anatase TiO2 with 2 Nd for Ti and 1 O vacancy in 12 formula units, lowest arrangement found, stress-free, space group P1, the ideal anatase cell's axes a ≤ b
functional: r²SCAN+rVV10
remark: this method missed its lab check; the anatase cell is partly reconstructed
soft-mode frequency along a: 73 cm-1
soft-mode frequency along b: 280 cm-1
soft-mode frequency along c: 276 cm-1
soft-mode share of the ionic permittivity along a: 0.09
soft-mode share of the ionic permittivity along b: 0.12
soft-mode share of the ionic permittivity along c: 0.11

(Sc, Li) co-doped rutile TiO2 (1 Ti-site Sc and 1 interstitial Li in 8 f.u.), lowest arrangement found, stress-free, space group P-1, the ideal rutile cell's axes a ≤ b
functional: LDA
remark: the same calculation in r2SCAN+rVV10 missed its lab check; functionals disagree on whether it's polar; undoped rutile TiO2 comes out much too soft
soft-mode frequency along a: 41 cm-1
soft-mode frequency along b: 41 cm-1
soft-mode frequency along c: 41 cm-1
soft-mode share of the ionic permittivity along a: 0.16
soft-mode share of the ionic permittivity along b: 0.70
soft-mode share of the ionic permittivity along c: 0.25

anatase TiO2 co-doped with 1 Ga and 1 P on Ti sites per 8 formula units, lowest arrangement found, stress-free, space group P1, the ideal anatase cell's axes a ≤ b
functional: LDA
remark: the same calculation in r2SCAN+rVV10 missed its lab check
soft-mode frequency along a: 288 cm-1
soft-mode frequency along b: 145 cm-1
soft-mode frequency along c: 98 cm-1
soft-mode share of the ionic permittivity along a: 0.15
soft-mode share of the ionic permittivity along b: 0.12
soft-mode share of the ionic permittivity along c: 0.13

(Er + Ta)-doped rutile TiO2 (8-f.u. cell, Ti sites substituted with 1 Er and 1 Ta), lowest arrangement found, stress-free, space group Cm, the ideal rutile cell's axes a ≤ b
functional: PBEsol
remark: the same calculation in r2SCAN+rVV10 missed its lab check; the cell is polar, so this may be a frozen ferroelectric's response; undoped rutile TiO2 comes out much too soft
soft-mode frequency along a: 19 cm-1
soft-mode frequency along b: 19 cm-1
soft-mode frequency along c: 83 cm-1
soft-mode share of the ionic permittivity along a: 0.67
soft-mode share of the ionic permittivity along b: 0.67
soft-mode share of the ionic permittivity along c: 0.45

perovskite SrHfO3 with 1 substitutional Ga_Hf and 1 interstitial H in 8 formula units, lowest arrangement found, stress-free, space group P1, pseudocubic axes a ≤ b ≤ c
functional: r²SCAN+rVV10
remark: this method missed its lab check
soft-mode frequency along a: 215 cm-1
soft-mode frequency along b: 204 cm-1
soft-mode frequency along c: 209 cm-1
soft-mode share of the ionic permittivity along a: 0.08
soft-mode share of the ionic permittivity along b: 0.10
soft-mode share of the ionic permittivity along c: 0.09

Ca3Ti2O7 (Ruddlesden-Popper), (001) film at 0% biaxial strain, space group Cmc21, the ideal Ruddlesden-Popper cell's axes a ≤ b
functional: PBEsol
remark: the same calculation in r2SCAN+rVV10 missed its lab check; the cell is polar, so this may be a frozen ferroelectric's response; r2SCAN+rVV10 missed a lab check of how strain shifts anatase's soft mode
soft-mode frequency along a: 122 cm-1
soft-mode frequency along b: 122 cm-1
soft-mode frequency along c: 211 cm-1
soft-mode share of the ionic permittivity along a: 0.39
soft-mode share of the ionic permittivity along b: 0.39
soft-mode share of the ionic permittivity along c: 0.30

Ruddlesden-Popper Ba3Sn2O7, stress-free, space group I4/mmm, the ideal Ruddlesden-Popper cell's axes a ≤ b
functional: r²SCAN+rVV10
remark: this method missed its lab check
soft-mode frequency along a: 131 cm-1
soft-mode frequency along b: 131 cm-1
soft-mode frequency along c: 150 cm-1
soft-mode share of the ionic permittivity along a: 0.20
soft-mode share of the ionic permittivity along b: 0.20
soft-mode share of the ionic permittivity along c: 0.43

Sn-doped SrTiO3 perovskite (4 Sn replacing Ti per 8 f.u.), one quasi-random cell, stress-free, space group Cc, pseudocubic axes a ≤ b ≤ c
functional: PBEsol
remark: the same calculation in r2SCAN+rVV10 missed its lab check; the cell is polar, so this may be a frozen ferroelectric's response; its symmetry isn't settled; omits the quantum motion that keeps real SrTiO3 non-polar
soft-mode frequency along a: 84 cm-1
soft-mode frequency along b: 84 cm-1
soft-mode frequency along c: 84 cm-1
soft-mode share of the ionic permittivity along a: 0.36
soft-mode share of the ionic permittivity along b: 0.08
soft-mode share of the ionic permittivity along c: 0.08

a (100) superlattice of rutile TiO2 and ZrO2, 3 and 1 cation planes in turn, stress-free, space group P2, the ideal rutile cell's axes
functional: r²SCAN+rVV10
remark: this method missed its lab check; the cell is polar, so this may be a frozen ferroelectric's response; undoped rutile TiO2 comes out much too soft
soft-mode frequency along a: 159 cm-1
soft-mode frequency along b: 159 cm-1
soft-mode frequency along c: 108 cm-1
soft-mode share of the ionic permittivity along a: 0.26
soft-mode share of the ionic permittivity along b: 0.41
soft-mode share of the ionic permittivity along c: 0.22

rutile TiO2 supercell (8 formula units) containing 1 oxygen vacancy and 1 Mg substituting for Ti, lowest arrangement found, (001) film at 0% biaxial strain, space group Cm, the ideal rutile cell's axes a ≤ b
functional: r²SCAN+rVV10
remark: this method missed its lab check; r2SCAN+rVV10 missed a lab check of how strain shifts anatase's soft mode; undoped rutile TiO2 comes out much too soft
soft-mode frequency along a: 90 cm-1
soft-mode frequency along b: 90 cm-1
soft-mode frequency along c: 116 cm-1
soft-mode share of the ionic permittivity along a: 0.12
soft-mode share of the ionic permittivity along b: 0.12
soft-mode share of the ionic permittivity along c: 0.32

rutile TiO2, (111) film at +1% biaxial strain, space group C2, the ideal rutile cell's axes a ≤ b
functional: PBEsol
remark: the same calculation in r2SCAN+rVV10 missed its lab check; r2SCAN+rVV10 missed a lab check of how strain shifts anatase's soft mode; undoped rutile TiO2 comes out much too soft
soft-mode frequency along a: 77 cm-1
soft-mode frequency along b: 77 cm-1
soft-mode frequency along c: 71 cm-1
soft-mode share of the ionic permittivity along a: 0.18
soft-mode share of the ionic permittivity along b: 0.18
soft-mode share of the ionic permittivity along c: 0.65

a (001) superlattice of rutile TiO2 and HfO2, 3 and 1 cation planes in turn, stress-free, space group Imma, the ideal rutile cell's axes a ≤ b
functional: r²SCAN+rVV10
remark: this method missed its lab check; undoped rutile TiO2 comes out much too soft
soft-mode frequency along a: 173 cm-1
soft-mode frequency along b: 173 cm-1
soft-mode frequency along c: 59 cm-1
soft-mode share of the ionic permittivity along a: 0.69
soft-mode share of the ionic permittivity along b: 0.69
soft-mode share of the ionic permittivity along c: 0.68

Ba3Ti2O7 (Ruddlesden-Popper), (001) film at 0% biaxial strain, space group Fmm2, the ideal Ruddlesden-Popper cell's axes a ≤ b
functional: LDA
remark: the same calculation in r2SCAN+rVV10 missed its lab check; functionals disagree on how polar it is; the cell is polar, so this may be a frozen ferroelectric's response; r2SCAN+rVV10 missed a lab check of how strain shifts anatase's soft mode
soft-mode frequency along a: 80 cm-1
soft-mode frequency along b: 80 cm-1
soft-mode frequency along c: 187 cm-1
soft-mode share of the ionic permittivity along a: 0.58
soft-mode share of the ionic permittivity along b: 0.58
soft-mode share of the ionic permittivity along c: 0.31

SrTiO3 in its perovskite form, (110) film at +0.5% biaxial strain, space group P1, pseudocubic axes a ≤ b
functional: r²SCAN+rVV10
remark: this method missed its lab check; functionals disagree on how polar it is; the cell is polar, so this may be a frozen ferroelectric's response; its symmetry isn't settled; r2SCAN+rVV10 missed a lab check of how strain shifts anatase's soft mode; omits the quantum motion that keeps real SrTiO3 non-polar
soft-mode frequency along a: 63 cm-1
soft-mode frequency along b: 22 cm-1
soft-mode frequency along c: 22 cm-1
soft-mode share of the ionic permittivity along a: 0.75
soft-mode share of the ionic permittivity along b: 0.27
soft-mode share of the ionic permittivity along c: 0.28

Cd-doped SrTiO3 perovskite (1 Cd replacing Sr per 4 f.u.), stress-free, space group P1, pseudocubic axes a ≤ b ≤ c
functional: PBEsol
remark: the same calculation in r2SCAN+rVV10 missed its lab check; functionals disagree on how polar it is; the cell is polar, so this may be a frozen ferroelectric's response; omits the quantum motion that keeps real SrTiO3 non-polar
soft-mode frequency along a: 27 cm-1
soft-mode frequency along b: 95 cm-1
soft-mode frequency along c: 81 cm-1
soft-mode share of the ionic permittivity along a: 0.98
soft-mode share of the ionic permittivity along b: 0.20
soft-mode share of the ionic permittivity along c: 0.20

anatase-type TiO2 with Si occupying 2 of the Ti sites in 8 formula units, one quasi-random cell, stress-free, space group C2/m, the ideal anatase cell's axes a ≤ b
functional: r²SCAN+rVV10
remark: this method missed its lab check
soft-mode frequency along a: 160 cm-1
soft-mode frequency along b: 228 cm-1
soft-mode frequency along c: 223 cm-1
soft-mode share of the ionic permittivity along a: 0.11
soft-mode share of the ionic permittivity along b: 0.26
soft-mode share of the ionic permittivity along c: 0.17